DFT results

Task: estimate the r2SCAN result for orthorhombic MgGeN2 [Pna21].
Answer: minimum swap energy ΔE_swap over pairs of unlike atoms 2.10 eV

Task: estimate the r2SCAN result for a nitrogen interstitial in monoclinic O9 Sr3 W2 [C2/c].
Answer: binding energy (BE) of one additional N atom -3.73 eV, relaxation volume of one N interstitial 18.0 Å^3 and change in total cell magnetisation on addition of one nitrogen atom 1 μ_B